Compound	Case	Functional	Remark	Result
glassy Hf0.38Zr0.29La0.21Al0.12O1.84	-	r²SCAN+rVV10	a learned potential made the glass	Cahill-Watson-Pohl minimum thermal conductivity at room temperature 0.90 W/m-K; high-temperature minimum thermal conductivity (Cahill model) 1.0 W/m-K; longitudinal elastic wave speed 4.96 km/s; shear sound velocity 2.56 km/s
amorphous As15Ge7Se78	-	r²SCAN+rVV10	a learned potential made the glass; this method failed its lab check; its conductivities tend to be low	AF thermal conductivity at 600 K 0.138 W/m-K
glassy Ca0.4Al0.38Si0.22O1.41	-	r²SCAN+rVV10	a learned potential made the glass; this method failed its lab check; its conductivities tend to be low	AF thermal conductivity at 100 K 0.494 W/m-K; AF thermal conductivity at 150 K 0.685 W/m-K; AF thermal conductivity at 200 K 0.809 W/m-K; AF thermal conductivity at 250 K 0.893 W/m-K; AF thermal conductivity at 400 K 1.03 W/m-K; AF thermal conductivity at 500 K 1.07 W/m-K
amorphous Ge37Te48Se15	-	r²SCAN with HSE06's shift	a learned potential made the glass; this method failed a lab check: Tauc gap, between like materials	theoretical Tauc gap 0.517 eV
glassy S0.5Te0.23Ge0.2Sb0.07	-	r²SCAN+rVV10	a learned potential made the glass; this method failed its lab check; its conductivities tend to be low	AF thermal conductivity at 100 K 0.131 W/m-K; AF thermal conductivity at 150 K 0.142 W/m-K; AF thermal conductivity at 200 K 0.148 W/m-K; AF thermal conductivity at 250 K 0.152 W/m-K; AF thermal conductivity at 400 K 0.156 W/m-K; AF thermal conductivity at 500 K 0.157 W/m-K
glassy Hf0.61Ti0.19Si0.12Ta0.08O2.04	-	r²SCAN with HSE06's shift	a learned potential made the glass	theoretical Tauc gap 4.539 eV; n(633 nm) 2.048
glassy B0.48N0.39C0.13 (mass density 3.109 g cm⁻³)	-	r²SCAN+rVV10	a learned potential made the glass; the glass is under strong stress; this method failed its lab check; its conductivities tend to be low	AF thermal conductivity at 600 K 3.28 W/m-K
glassy Hf0.8Lu0.12Ti0.08O1.94	-	r²SCAN+rVV10	a learned potential made the glass; this method failed its lab check; its conductivities tend to be low	AF thermal conductivity at 100 K 0.399 W/m-K; AF thermal conductivity at 150 K 0.557 W/m-K; AF thermal conductivity at 200 K 0.679 W/m-K; AF thermal conductivity at 250 K 0.768 W/m-K; AF thermal conductivity at 400 K 0.912 W/m-K; AF thermal conductivity at 500 K 0.957 W/m-K
amorphous LaAlO3	interstitial N, mean over sites	DFT-HSE06	this method missed its lab check; a learned potential made the glass	vertical CTL (-2 → -1) vs. VBM 0.78 eV; energy separation from the vertical -2 → -1 level up to the conduction band edge 4.49 eV; vertical CTL (-2 → -3) vs. VBM 4.48 eV; energy separation from the vertical -2 → -3 level up to the conduction band edge 0.79 eV; vertical CTL (-3 → -2) vs. VBM 1.37 eV; energy separation from the vertical -3 → -2 level up to the conduction band edge 3.89 eV
amorphous W71Al29	-	DFT-r2SCAN	a learned potential made the glass; some cells are partly ordered; not converged	absolute thermoelectric power at room temperature 1.2 μV K⁻¹
glassy Hf0.76Ta0.17Zr0.07O2.08	-	r²SCAN+rVV10	a learned potential made the glass	mean Born charge of Hf 5.10 e; mean Born charge of O -2.51 e; mean Born charge of Ta 5.88 e; mean Born charge of Zr 5.07 e
glassy Zr0.91Y0.09O1.96	-	r²SCAN+rVV10	a learned potential made the glass	harmonic heat capacity at 100 K 0.174 J g⁻¹ K⁻¹; harmonic heat capacity at 150 K 0.278 J g⁻¹ K⁻¹; harmonic heat capacity at 200 K 0.359 J g⁻¹ K⁻¹; harmonic heat capacity at 250 K 0.417 J g⁻¹ K⁻¹; harmonic heat capacity at room temperature 0.459 J g⁻¹ K⁻¹; harmonic heat capacity at 400 K 0.512 J g⁻¹ K⁻¹
amorphous B47Si31Ge22 oxide	-	r²SCAN+rVV10	a learned potential made the glass	mass per unit volume 2.389 g/cm^3; elastic modulus (E) 36.740 GPa; mean cation coordination number 3.523; mean bond distance 1.550 angstrom; E_form -2.468 eV/atom
glassy aluminum boron silicon barium oxynitride (B/(Al+B+Si+Ba) = 0.31, Si/(Al+B+Si+Ba) = 0.18, Ba/(Al+B+Si+Ba) = 0.08, N/(N+O) = 0.34)	-	r²SCAN+rVV10	a learned potential made the glass	harmonic heat capacity at 500 K 0.886 J g⁻¹ K⁻¹; harmonic heat capacity at 600 K 0.945 J g⁻¹ K⁻¹
amorphous Ge30Si6Se64	-	r²SCAN+D3	a learned potential made the glass	E_form -0.228 eV/atom
glassy Zn0.53Hf0.17Sn0.16In0.14O1.4	-	r²SCAN+rVV10	a learned potential made the glass; this method failed its lab check; its conductivities tend to be low	AF thermal conductivity at 100 K 0.455 W/m-K; AF thermal conductivity at 150 K 0.601 W/m-K; AF thermal conductivity at 200 K 0.703 W/m-K; AF thermal conductivity at 250 K 0.773 W/m-K; AF thermal conductivity at 400 K 0.881 W/m-K; AF thermal conductivity at 500 K 0.913 W/m-K